Calculated properties

InCu$_2$Sb [No. 47] / r2SCAN / E$_f$ 0.2 eV/atom
ordered In$_{0.875}$Al$_{0.125}$Sb [No. 160] / r2SCAN / E$_f$ -0.2 eV/atom
HfZr$_2$VN$_4$ [No. 187] / r2SCAN+SOC / E$_f$ -1.6 eV/atom
RuCu$_2$ [No. 63] / r2SCAN / E$_f$ 0.3 eV/atom
Sc2AgSn [Fm-3m] / HSE06 / E$_f$ -0.5 eV/atom
CuC$_4$N$_3$ [No. 46] / r2SCAN+rVV10 (remark: doubtful: it includes the strain energy of another functional's geometry) / E$_f$ 0.4 eV/atom
PtTeSe [Pmn21] / MACE-MPA-0 (machine-learned potential) / E$_f$ -0.3 eV/atom
Ga2B3As3Sb2 [Imm2] / PBEsol / E$_f$ 0.1 eV/atom
chalcopyrite MgSiN2 [I-42d] / PBEsol / E$_f$ -1.3 eV/atom
Ga2AlPSb2 [P3m1] / SCAN (remark: doubtful: it includes the strain energy of another functional's geometry) / E$_f$ -0.3 eV/atom
Ni$_2$CuAl$_3$ [No. 164] / mBEEF / E$_f$ -0.6 eV/atom
indium sulphide [No. 109] / WC (remark: doubtful: it includes the strain energy of another functional's geometry) / E$_f$ -0.5 eV/atom [measured: In2S3 (I41/amd): formation enthalpy -355.8 kJ/mol (298 K)]
RuNiCu [P3m1] / LDA (remark: doubtful: it includes the strain energy of another functional's geometry) / E$_f$ 0.2 eV/atom
In$_2$TiAlSb$_2$P$_2$ [No. 1] / PET-OMat-S (machine-learned potential) / E$_f$ -0.2 eV/atom
LaPdGa2Si [I4mm] / PBEsol / E$_f$ -0.8 eV/atom
Sc$_3$HfCu$_2$ [No. 123] / HSE06 / E$_f$ -0.2 eV/atom
Ba$_3$Pb$_3$Sr$_2$Ta$_4$O$_{18}$ [No. 174] / SevenNet-0 (machine-learned potential) / E$_f$ -2.6 eV/atom
MgHf$_2$C [No. 194] / AM05+SOC (remark: doubtful: it includes the strain energy of another functional's geometry) / E$_f$ -0.5 eV/atom
Ag$_2$CuIn [No. 216] / PBEsol+D3 (remark: doubtful: it includes the strain energy of another functional's geometry) / E$_f$ -0.1 eV/atom
MoPt$_2$Se$_4$Te$_2$ [No. 164] / PBEsol (remark: doubtful: it includes the strain energy of another functional's geometry) / E$_f$ -0.3 eV/atom
Zn4Te3Se [Amm2] / LDA (remark: doubtful: it includes the strain energy of another functional's geometry) / E$_f$ -0.4 eV/atom
CsRb$_2$WO$_3$F$_3$ [No. 146] / LDA / E$_f$ -2.8 eV/atom
Ga$_3$SbNAs$_3$ [No. 38] / r2SCAN / E$_f$ 0.0 eV/atom
ordered K$_{0.75}$Rb$_{0.25}$Br [No. 65] / LDA (remark: doubtful: it includes the strain energy of another functional's geometry) / E$_f$ -2.0 eV/atom
Cs$_2$SrHgCl$_6$ [No. 225] / HSE06 / E$_f$ -1.8 eV/atom
Hf$_2$Ti$_2$C$_3$ [No. 139] / r2SCAN+SOC / E$_f$ -0.9 eV/atom
LaInF$_6$ [No. 225] / BEEF-vdW / E$_f$ -3.4 eV/atom
SrPdP [No. 194] / PBEsol / E$_f$ -1.0 eV/atom
BaSrRhGe [No. 160] / HSE06 / E$_f$ -0.6 eV/atom
Cu$_2$Al$_2$SO$_3$ [No. 6] / PBEsol / E$_f$ -1.6 eV/atom
Si3GeS4Se4 [P1] / PET-OMat-S (machine-learned potential) / E$_f$ -0.5 eV/atom
TiIrRuGe [No. 119] / PBEsol / E$_f$ -0.6 eV/atom